crystal & space group & case & experiment & method & E_form [eV per atom] \\
\hline
YPaOs & Pnma & - & - & r2SCAN & -0.3 \\
Cu₄HfO₄ & P2₁/c & - & - & r2SCAN & -1.6 \\
Sr₄SnTe₄Se & R3m & - & - & HSE06+D3 & -1.7 \\
Ga₂SiN₃ & Imm2 & - & - & r2SCAN & -0.8 \\
TaMoO4 & Cmmm & - & - & r2SCAN & -2.5 \\
CaTcO₃ & R3̄c & - & - & r2SCAN & -2.4 \\
Be₂SiON₂ & I4̄m2 & - & - & r2SCAN & -1.9 \\
FeRu₂B & P6̄m2 & - & - & r2SCAN & 0.0 \\
boron nitride & F4̄3m & - & formation enthalpy -266.1 kJ/mol, or -1.379 eV/atom (cubic (c-BN), 298 K) & r2SCAN & -1.3 \\
β-KrF2 & P42/mnm & - & KrF2 (solid): formation enthalpy 15.5 kJ/mol (298 K) & r²SCAN+rVV10 & -0.1 \\
CuAl₂SiTe₆ & C2 & - & - & r²SCAN+rVV10 & -0.3 \\
CaZrAs & I4/mmm & - & - & r2SCAN & -1.0 \\
Cs3Ag3Bi2 & R-3m & - & - & r2SCAN & -0.3 \\
Ge₃C₃Sb₂ & P3m1 & - & - & r²SCAN+rVV10 & 0.1 \\
scandium monosilicide & P6̄2m & - & - & r2SCAN & -0.7 \\
Ni₂ZrO₄ & P1 & - & - & r²SCAN+U & -2.3 \\
Mg₅Si & Cmcm & - & - & r2SCAN & -0.1 \\
Ca₄TiAs₄ & P4̄3n & - & - & r2SCAN & -1.3 \\
ordered GaAs₀.₂₅P₀.₇₅ & P4̄3m & - & - & HSE06 & -0.5 \\
ScSbSe2 & P21/m & - & - & r²SCAN+rVV10 & -1.2 \\
Ru₂AgP₃ & Cmc2₁ & spin polarization neglected & - & r²SCAN+rVV10 & -0.5 \\
Mg₃ScN₃ & Pnma & - & - & r2SCAN & -1.0 \\
LaAg₅In₂ & Pnma & - & - & r2SCAN & -0.2 \\
Pd2SnRuTe6 & Pm & no spin & - & r²SCAN+rVV10 & -0.3 \\